Task: estimate the RPBE result for a single Pt atom adsorbed on Ru(0001) at a biaxial strain of −3% (remark: the same calculation in r2SCAN+rVV10 missed its lab check on metal adatoms).
Answer: adsorption energy from the free atom (negative if bound) -4.531 eV

Q: What does r2SCAN+rVV10 give for Pt_1 on monolayer MoTe₂ (remark: this method missed its lab check on metal adatoms)?
A: The adsorption energy from the free atom (negative if bound) is -3.614 eV.

Task: estimate the r2SCAN+rVV10 result for a single platinum atom on the (111) face of gold (remark: this method missed its lab check on metal adatoms).
Answer: adsorption energy from the free atom (negative if bound) -4.202 eV

Q: What does r2SCAN+rVV10 give for a single Ta adatom on W(110) under 1.5% of biaxial compression (remark: this method missed its lab check on metal adatoms)?
A: The adsorption energy from the free atom (negative if bound) is -7.385 eV.

Task: estimate the HSE06+D3(BJ)//r2SCAN+rVV10 result for a single Mg adatom on Si(100)-(2×1), with one OH and one H on each dimer, and every OH on the same side of the row (remark: the same calculation in r2SCAN+rVV10 missed its lab check on metal adatoms; the adatom is only metastable, as it can react with the surface).
Answer: adsorption energy from the free atom (negative if bound) -0.767 eV

Q: What does DFT-PBEsol give for a lone Co adatom on the Ga-alloyed Al(111) surface, with Ga in 25% of top-layer sites (remark: the same calculation in r2SCAN+rVV10 missed its lab check on metal adatoms; the adatom is metastable, as it's lower once it enters or rearranges the surface; functionals disagree on its spin; the added element's arrangement is assumed)?
A: The adsorption energy from the free atom (negative if bound) is -4.327 eV.

Q: What does DFT-PBEsol give for one adsorbed Y atom on the bare (100) surface of MgO (remark: the same calculation in r2SCAN+rVV10 missed its lab check on metal adatoms)?
A: The adsorption energy from the free atom (negative if bound) is -1.920 eV.

Task: estimate the r2SCAN+rVV10 result for a lone tungsten adatom on a pseudomorphic Ru monolayer film on Pt(111) (remark: this method missed its lab check on metal adatoms; the adatom is metastable, as it's lower once it enters or rearranges the surface; the program warned about an electronic state; the slab's magnetism may be an artefact; the added element's arrangement is assumed).
Answer: adsorption energy from the free atom (negative if bound) -7.810 eV

Q: What does RPBE give for a single silicon atom on the (110) face of vanadium (remark: not checked against measurements; the slab's magnetism may be an artefact)?
A: The adsorption energy from the free atom (negative if bound) is -4.740 eV.

Task: estimate the r2SCAN+rVV10 result for a lone V atom on otherwise adsorbate-free θ-TaN(0001) with Ta as the outermost layer (remark: this method missed its lab check on metal adatoms; the program warned about an electronic state; the slab's magnetism may be an artefact).
Answer: adsorption energy from the free atom (negative if bound) -4.814 eV

Q: What does RPBE give for a single tungsten atom on the (100) face of niobium (remark: the same calculation in r2SCAN+rVV10 missed its lab check on metal adatoms)?
A: The adsorption energy from the free atom (negative if bound) is -6.997 eV.

Q: What does r2SCAN+rVV10 give for a single Cu atom adsorbed on the Co(0001) surface at 1/4 ML Cl coverage (remark: this method missed its lab check on metal adatoms; a lower site may have been missed; the adatom is metastable, as it's lower once it enters or rearranges the surface; the added element's arrangement is assumed)?
A: The adsorption energy from the free atom (negative if bound) is -3.015 eV.

Task: estimate the DFT-PBEsol result for a single Mn adatom on Cu(111) under 3% of biaxial compression (remark: the same calculation in r2SCAN+rVV10 missed its lab check on metal adatoms).
Answer: adsorption energy from the free atom (negative if bound) -2.780 eV

Task: estimate the RPBE result for an isolated titanium adatom on the (111) surface of silver subjected to 1.5% tensile biaxial strain (remark: the same calculation in r2SCAN+rVV10 missed its lab check on metal adatoms).
Answer: adsorption energy from the free atom (negative if bound) -2.163 eV

Task: estimate the r2SCAN+rVV10 result for a single osmium atom on the (111) face of nickel (remark: this method missed its lab check on metal adatoms).
Answer: adsorption energy from the free atom (negative if bound) -5.341 eV

Q: What does DFT-PBEsol give for a single tin atom on the (0001) face of magnesium (remark: the same calculation in r2SCAN+rVV10 missed its lab check on metal adatoms)?
A: The adsorption energy from the free atom (negative if bound) is -3.143 eV.

Q: What does RPBE give for a single rhenium atom on the (111) face of iridium (remark: the same calculation in r2SCAN+rVV10 missed its lab check on metal adatoms)?
A: The adsorption energy from the free atom (negative if bound) is -4.886 eV.

Task: estimate the rev-vdW-DF2 result for one adsorbed H atom on the bare (110) surface of NiAl (remark: not checked against measurements).
Answer: adsorption energy from the free atom (negative if bound) -2.726 eV

Q: What does r2SCAN+rVV10 give for a single Au adatom on monolayer WS2 under 3% of biaxial tension (remark: this method missed its lab check on metal adatoms)?
A: The adsorption energy from the free atom (negative if bound) is -0.974 eV.

Q: What does rev-vdW-DF2 give for a single Ni adatom on monolayer 1T-PtS2 (remark: the same calculation in r2SCAN+rVV10 missed its lab check on metal adatoms; the program warned about an electronic state)?
A: The adsorption energy from the free atom (negative if bound) is -3.171 eV.

Q: What does r2SCAN+rVV10 give for a single Cu adatom on Mo(211) (remark: this method missed its lab check on metal adatoms; the slab's magnetism may be an artefact)?
A: The adsorption energy from the free atom (negative if bound) is -4.184 eV.

Q: What does r2SCAN+rVV10 give for a single hafnium adatom on bare WC(0001) ending in W (remark: this method missed its lab check on metal adatoms)?
A: The adsorption energy from the free atom (negative if bound) is -5.896 eV.

Q: What does DFT-PBEsol give for a lone W adatom on the Ru-alloyed Ta(110) surface, with Ru in 25% of top-layer sites (remark: the same calculation in r2SCAN+rVV10 missed its lab check on metal adatoms; the added element's arrangement is assumed)?
A: The adsorption energy from the free atom (negative if bound) is -7.331 eV.

Q: What does rev-vdW-DF2 give for a lone osmium adatom on otherwise adsorbate-free β-Si₃N₄(0001) (remark: the same calculation in r2SCAN+rVV10 missed its lab check on metal adatoms; the surface is metastable, as it has a lower form)?
A: The adsorption energy from the free atom (negative if bound) is -6.124 eV.